| Crystal | Case | Theory | Remark | Base-10 logarithm of the equilibrium fractional coverage of the intact adsorbate at 250 °C, without reactions |
|---|---|---|---|---|
| amorphous SiO2 with 4.1 OH per nm², carrying the product of O-H* + Ru(EtCp)(dmpd) → O-Ru(EtCp)* + Hdmpd | H2 adsorbed, 1.45 nm² cell, gas at 10 Pa | transition-state theory on HSE06-D3(BJ)//r2SCAN+rVV10 | not checked against measurements; one patch of a glass that a learned potential made; the precursor's own reaction is doubtful; the slab has a lower form | -7.2 |